Calculated properties

Formula & Symmetry & Theory & Volume [Å³ per atom] \\
\hline
lanthanum tin bismuth oxide (LaSn$_2$BiO$_6$) & #148 & DFT (PBEsol) & 16.4 \\
magnesium zinc sulfide (MgZnS$_2$) & #156 & rMS-RPBEl & 21.8 \\